Calculated properties

[SevenNet-l3i5 (machine-learned potential)] Al5Lu3O12 garnet, Y atom occupying a Lu lattice site (Y_Lu), substituted fraction x = 1/12: substitution energy = 0.32 eV